DFT results

compound; symmetry; functional; result
ordered LiTiPtAl₀.₇₅Ga₀.₂₅; I4mm; r²SCAN; "crystal density 7.927 g cm⁻³; average nearest-neighbor distance 2.635 Å; unit-cell parameter a 6.482 Å; c-axis lattice parameter 11.47 Å; average distance between Ga and its 10 nearest neighbours 2.743 Å; average distance between Al and its 10 nearest neighbours 2.735 Å"
In₃Se₃S; R3̄m; r²SCAN; "crystal density 5.439 g cm⁻³; average nearest-neighbor distance 2.658 Å; unit-cell parameter a 8.066 Å; c-axis lattice parameter 19.95 Å; average distance between S and its 4 nearest neighbours 2.669 Å; average distance between Se and its 4 nearest neighbours 2.762 Å"
SnGeO3; R-3; r2SCAN+rVV10; "crystal density 5.234 g cm⁻³; average nearest-neighbor distance 1.995 Å; unit-cell parameter a 5.228 Å; c-axis lattice parameter 19.25 Å; average distance between Sn and its 3 nearest neighbours 2.070 Å; average distance between Ge and its 3 nearest neighbours 1.976 Å"
Pt₂Co₄NiIr₃Al₁₀; Cm; GGA-PBEsol; "crystal density 10.05 g cm⁻³; average nearest-neighbor distance 2.487 Å; unit-cell parameter a 17.11 Å; b 4.169 Å; c-axis lattice parameter 7.145 Å; lattice angle β of the conventional cell 97.05 degrees"
Li₄Ge₂S₅O; Cm; r²SCAN; "crystal density 2.671 g cm⁻³; average nearest-neighbor distance 2.145 Å; unit-cell parameter a 6.414 Å; b 11.52 Å; c-axis lattice parameter 6.402 Å; lattice angle β of the conventional cell 113.4 degrees"
NdIrInAl₂Ga₂; P4̄m2; GGA-PBEsol; "crystal density 8.029 g cm⁻³; average nearest-neighbor distance 2.692 Å; average distance between Ga and its 3 nearest neighbours 2.604 Å; average distance between Al and its 3 nearest neighbours 2.570 Å"
Y₆LaSbO₁₂; R3̄; r²SCAN; "crystal density 5.285 g cm⁻³; average nearest-neighbor distance 2.249 Å; unit-cell parameter a 9.572 Å; c-axis lattice parameter 11.71 Å; average distance between Sb and its 6 nearest neighbours 2.313 Å; average distance between La and its 6 nearest neighbours 2.358 Å"
Mg6Zn3HgS2Te8; Cm; GGA-PBEsol; "crystal density 4.557 g cm⁻³; average nearest-neighbor distance 2.626 Å; unit-cell parameter a 36.03 Å; b 4.367 Å; c-axis lattice parameter 7.557 Å; lattice angle β of the conventional cell 94.00 degrees"